DFT results

DFT-r2SCAN gives Ni13Pt11 (space group I4/mmm) a largest atomic moment of 1.01 μB, a magnetisation of 0.59 T, a size of the spin polarisation at Fermi level of 61 % and a lead of parallel spins over the best other order of 27 meV per magnetic atom.

DFT-r2SCAN gives tantalum vanadium oxide (TaV2O6) (space group P42/mnm, no. 136) a largest atomic moment of 1.20 μB, a magnetisation of 0.37 T, a size of the spin polarisation at Fermi level of 100 % and a lead of parallel spins over the best other order of 33 meV per magnetic atom.

r²SCAN+rVV10 predicts that rubidium gadolinium scandium oxide (Rb2GdScO4) (space group P2/c, no. 13) has a largest atomic moment of 6.85 μB, a magnetisation of 0.00 T and a lead of parallel spins over the best other order of -2 meV per magnetic atom.

PBE0 gives manganese scandium hafnium oxide (MnSc14HfO24) (space group P-1, no. 2) (remark: the magnetic order is undecided) a largest atomic moment of 4.27 μB, a magnetisation of 0.12 T and a lead of parallel spins over the best other order of 0.0 meV per magnetic atom.

r²SCAN+U+rVV10 predicts that NaFe(CO3)(SeO3) (space group R3) has a largest atomic moment of 4.01 μB, a magnetisation of 0.00 T and a lead of parallel spins over the best other order of -12 meV per magnetic atom.

DFT-r2SCAN gives the Fe-Co-Ga compound FeCoGa6 (space group Cmmm, no. 65) a largest atomic moment of 0.81 μB, a magnetisation of 0.09 T, a size of the spin polarisation at Fermi level of 77 % and a lead of parallel spins over the best other order of 22 meV per magnetic atom.

DFT-r2SCAN predicts that ScTa2O6 (space group P321) has a largest atomic moment of 0.21 μB, a magnetisation of 0.11 T, a size of the spin polarisation at Fermi level of 62 % and a lead of parallel spins over the best other order of 5 meV per magnetic atom.

DFT-r2SCAN predicts that lithium zinc manganese oxide (Li2ZnMn3O8) (space group P213, no. 198) has a largest atomic moment of 2.46 μB, a magnetisation of 0.78 T and a lead of parallel spins over the best other order of 2 meV per magnetic atom. As measured, LiZn0.5Mn1.5O4 (alloy, spinel) has an ordered moment of 1.98 μB (powder, for Mn, 1.5 K, neutron diffraction) and a saturation moment per atom of 0.606 μB (4.2 K).